{"compound": "Nb1 Pd1 S6 Ta1", "space_group": "Cm", "method": "HSE06+D3(BJ)", "ΔH_mix relative to Ta2PdS6 (C2/m) and Nb2PdS6 (C2/m) [meV atom⁻¹]": -0.091}